r²SCAN gives delafossite AgAlO2 (R-3m) a mean high-frequency relative permittivity of 5.311 and a mean long-wavelength refractive index of 2.304.
PBEsol+DMFT predicts that Ag2Ni2AsP (P4mm) has a maximum long-time d-shell magnetic moment in the paramagnetic phase of 0.077 μB, a largest instantaneous d-shell moment m_inst of 1.000 μB and an effective mass enhancement of 1.210.
LDA gives CaZrCo2 (P4/mmm) (fixed CaZrIr2 cell) a magnetic moment of 0.00 μB per atom.
rVV10 predicts that SnBi4S7 (P-3m1) (remark: without LO-TO splitting) has a highest-frequency Γ mode without LO–TO splitting of 249 cm^-1.
TPSSh predicts that Tl2MgGeS4 (I-42m) has an average volume per atom of 24.1 A^3/atom.
HISS predicts that Bi4S3SeTe2 (R3m) has a theoretical band gap of 0.65 eV.
PBEsol predicts that Ba3Ca2SnS6 (C2) (remark: without LO-TO splitting) has a highest-frequency Γ mode without LO–TO splitting of 252 cm^-1.
PBEsol gives W2MoSi (Ama2) a bulk resistivity at room temperature of 13.6 uOhm cm.